First-principles data

VNbC₂ (I4₁/amd), on the lattice of TaNbC2 by BEEF-vdW => density of states within about 0.2 eV of the Fermi energy 0.628 states/eV per atom
YZrTi₂P₂ (I4mm), on the lattice of ScZrTi2P2 by PBEsol+U+SOC => density of states within about 0.2 eV of the Fermi energy 0.697 states/eV per atom
SrMg₂Y (Fm3̄m) by GGA-PBEsol => density of states within about 0.2 eV of the Fermi energy 1.083 states/eV per atom, average Fermi velocity 3.125 10⁵ m/s, arithmetic mean of the Voigt and Reuss shear moduli 16.10 GPa, E_Hill 41.12 GPa, elastic constant C11 39.93 GPa, elastic constant C12 26.17 GPa
BaSr2Mg (P4/mmm), on the lattice of BaSr2Zn by HSE06 => density of states within about 0.2 eV of the Fermi energy 0.981 states/eV per atom, average Fermi velocity 3.103 10⁵ m/s
AuGa (P2₁/m), on the lattice of AuSn by GGA-PBEsol => density of states within about 0.2 eV of the Fermi energy 0.344 states/eV per atom, average Fermi velocity 9.433 10⁵ m/s, direction-averaged Drude plasma frequency 7.061 eV, direction-averaged ρλ 11.15 10⁻¹⁶ Ω m²
LaTi₂Ga₄ (I4/mmm) by LDA => density of states within about 0.2 eV of the Fermi energy 0.868 states/eV per atom
BaSrPd2Al4 (Amm2) by GGA-PBEsol => density of states within about 0.2 eV of the Fermi energy 0.455 states/eV per atom, arithmetic mean of the Voigt and Reuss shear moduli 31.22 GPa, E_Hill 78.78 GPa, Poisson's ratio νH in the Hill approximation 0.262, polycrystalline longitudinal elastic wave velocity vl 4.412 km s⁻¹, shear sound speed (polycrystalline) 2.506 km s⁻¹
Ta₂Ga (I4/mmm) by rSCAN => density of states within about 0.2 eV of the Fermi energy 0.767 states/eV per atom, average Fermi velocity 3.243 10⁵ m/s
Ti₂Te (P6₃/mmc) by HISS => density of states within about 0.2 eV of the Fermi energy 0.492 states/eV per atom
InGa2Si (Pmmm) by LDA (remark: doubtful: the k-mesh, or the interpolation on it, may be too coarse) => density of states within about 0.2 eV of the Fermi energy 0.441 states/eV per atom, average Fermi velocity 9.227 10⁵ m/s
ZrNbSi (Ima2) by rSCAN => density of states within about 0.2 eV of the Fermi energy 0.572 states/eV per atom
NiGe (P4/nmm), -4.5% biaxial strain in the (110) plane by MS2 => density of states within about 0.2 eV of the Fermi energy 0.304 states/eV per atom, average Fermi velocity 5.733 10⁵ m/s